Compound & Case & Theory & Remark & Unrelaxed removal energy of neutral SiF₂ (all atoms fixed) [eV] \\
\hline
(100) face of Si₀.₅Ge₀.₅, 2×1 reconstructed and covered with one hydrogen per dimer atom, after gaining 1.6 HF units per square nanometer & recoil ejection of SiF2 from the surface, kick along the outward normal to the group SiF2 as a whole, which has 1 Si-Si and 1 Si-Ge bonds to the surface and whose Si lies 1.45 Å below the highest atom, 1.22 nm² cell at 0 K & PBEsol on r²SCAN geometries & not checked against measurements & 3.31 \\